Simulation summary

With rev-vdW-DF2, we obtain for the dissociation step *CHCHCCH(O)CH2CHCC → *CHCHCCHO + *CH2CHCC on the (100) facet of Rh (remark: not checked against measurements) a reaction energy (each species adsorbed separately) of -0.87 eV. With rev-vdW-DF2//r2SCAN+rVV10, we obtain for the etch step (*Si)2SiCl2 + Cl(g) → (*Si)SiCl3 + *Si• (Cl• breaking the Si-Si back bond; once the site has reacted with 1 Cl2) on Si0.5Ge0.5(100)(2×1) with one Cl per dimer atom (site Si initially bonded to Cl (2.04 Å), Cl (2.06 Å), Si (2.33 Å) and Si (2.34 Å), 1.22 nm² cell) (remark: not checked against measurements; includes the strain of a crowded layer; one random arrangement of the alloy; the path was followed in a higher electronic state; without the halogen atom's spin-orbit coupling) a reaction energy (from the separated reactants to the product) of -2.09 eV.